Simulation summary

Compound  Symmetry  Case  Theory  Remark  Surface energy [J/m²]
LiBiSe2  P3m1  (01-11) surface  r²SCAN+rVV10  -  0.43
(112) Li$_{2}$EuHfF$_{8}$ surface  I$\bar{4}$  -  r²SCAN  -  0.51
(101) CH$_{2}$ClF surface  P2$_{1}$  -  r²SCAN+rVV10  -  0.11
(331) half-Heusler MgCuSn surface  -  -  r²SCAN  -  1.03
SrGa4ThN6  Cm  (130) surface  PBEsol  may be polar  1.38
(01$\bar{1}$5) AlHf$_{6}$N$_{4}$ surface  R$\bar{3}$m  -  PBEsol  -  2.15
(100) SiPF$_{7}$ surface  Pmn2$_{1}$  -  r²SCAN+rVV10  -  0.09
(10$\bar{1}$1) CaNd$_{3}$Sc$_{4}$Te$_{8}$ surface  R3m  -  r²SCAN  -  0.54
(20$\bar{2}$5) Li$_{4}$ZnGa$_{2}$ surface  R$\bar{3}$m  -  r²SCAN  -  0.71
(11$\bar{2}$0) Sc$_{3}$Si$_{5}$ surface  P$\bar{6}$2m  -  r²SCAN  -  1.21
(111) ScNb surface  Pm$\bar{3}$m  -  r²SCAN  perhaps lowered by a distortion  1.65
(211) Mg$_{2}$Zr$_{7}$O$_{16}$ surface  P$\bar{1}$  -  r²SCAN  -  1.03
(211) Fe$_{3}$Sn surface  Pm$\bar{3}$m  -  r²SCAN  -  1.59
(10$\bar{1}$0) Na$_{3}$Mn$_{6}$Ga$_{2}$As$_{6}$Te$_{2}$ surface  P$\bar{3}$m1  -  r²SCAN  -  0.57
(010) PdSiSe surface  Pca2$_{1}$  -  r²SCAN  -  0.49
(2$\bar{1}$$\bar{1}$3) Zr$_{2}$Te$_{3}$ surface  R$\bar{3}$  -  r²SCAN+rVV10  -  0.67
(30$\bar{1}$) Cu$_{5}$Ga$_{3}$Al$_{2}$Se$_{9}$S surface  C2  -  r²SCAN  -  0.45
(103) Mg$_{2}$TeS surface  I$\bar{4}$2d  -  r²SCAN+rVV10  -  0.67
Sc2SeS  P-6m2  (10-10) surface  r²SCAN  -  0.88
Sc5Tl2O2  P4/mmm  (001) surface  r²SCAN  -  1.29
GeSi3C4  I-42m  (100) surface  r²SCAN  -  2.89
Nb12SnGe3  Fm-3  (110) surface  r²SCAN  -  2.07
(110) cubic Th3P4-type Ti$_{3}$N$_{4}$ surface  -  -  r²SCAN  -  1.82
Ca2HfSnN4  R-3m  (01-18) surface  r²SCAN+rVV10  -  1.23